Simulation summary

PbSnO2 in #160, (11-20) facet, 3.8 Å thin film by GGA-PBE → mean distance to the nearest neighbour 2.165 Å, distance between the film's outermost nuclei 2.188 Å, shortest distance between two atoms 2.138 Å
Ga2AsCl in Pmn21, (100) surface, 6.0 Å film by GGA-PBEsol → mean distance to the nearest neighbour 2.342 Å, distance between the film's outermost nuclei 5.923 Å, shortest distance between two atoms 2.189 Å
MnNiSeTe in #156, (11-20) facet, 7.8 Å thin film by GGA-PBE (remark: doubtful) → mean distance to the nearest neighbour 2.434 Å, distance between the film's outermost nuclei 7.611 Å, shortest distance between two atoms 2.354 Å
L12 Ni3Fe, (111) facet, 10.2 Å thin film by GGA-PBE → mean distance to the nearest neighbour 2.467 Å, distance between the film's outermost nuclei 8.118 Å, shortest distance between two atoms 2.439 Å
Pb2SSe in R-3m, (11-20) surface, 6.4 Å film by GGA-PBEsol (remark: doubtful: the cell's symmetry or starting geometry may have kept it from a lower structure) → mean distance to the nearest neighbour 2.890 Å, distance between the film's outermost nuclei 4.199 Å, shortest distance between two atoms 2.854 Å
lanthanum silver oxysulfide in #129, (100) facet, 8.2 Å thin film by GGA-PBE → mean distance to the nearest neighbour 2.395 Å, distance between the film's outermost nuclei 6.121 Å, shortest distance between two atoms 2.245 Å
bismuth oxyselenide in #139, (101) facet, 3.7 Å thin film by GGA-PBEsol → mean distance to the nearest neighbour 2.282 Å, distance between the film's outermost nuclei 1.976 Å, shortest distance between two atoms 2.121 Å
CoNiCu in #156, (11-20) facet, 3.7 Å thin film by GGA-PBEsol → mean distance to the nearest neighbour 2.339 Å, distance between the film's outermost nuclei 2.453 Å, shortest distance between two atoms 2.175 Å
PdNiGe2 in #31, (100) facet, 3.6 Å thin film by GGA-PBE → mean distance to the nearest neighbour 2.478 Å, distance between the film's outermost nuclei 2.723 Å, shortest distance between two atoms 2.478 Å
Bi3SbSe2Te4 in #8, 2D sheet, layer count 1 by PBE+D3(BJ) → mean distance to the nearest neighbour 2.975 Å, height between the outermost atoms 7.420 Å, lattice constant a 4.240 Å, lattice constant b 7.355 Å
Ga6TeS2Se3, 2D sheet by r²SCAN → mean distance to the nearest neighbour 2.425 Å, height between the outermost atoms 4.984 Å, lattice constant a 6.511 Å, mean distance from Te to its 3 nearest neighbours 2.652 Å, mean distance from S to its 3 nearest neighbours 2.349 Å
α-platinic oxide in #164, 2D sheet, 4-layer stack by r2SCAN+D3(BJ) → mean distance to the nearest neighbour 2.034 Å, height between the outermost atoms 14.21 Å, mean spacing of the layers 4.109 Å